DFT results

a Si dangling bond (backed by two C and one N) with added Cl near the interface of nitrided SiO2 on 4H-SiC(11-20) (0.7 Å into the 4H-SiC from interface 1) was studied in HSE (remark: one site in one model; the site was built around H, so may be tight; a lower structure may be missing; includes a wider rearrangement of the stack; not checked against measurements), where its passivation reaction energy (negative if exothermic) exchanging atoms with Cl2 molecules (Fermi level at mid-gap of 4H-SiC) equals -3.23 eV and its passivation reaction energy (negative if exothermic) from HCl, releasing 1/2 H2 (Fermi level at mid-gap of 4H-SiC) equals -2.25 eV.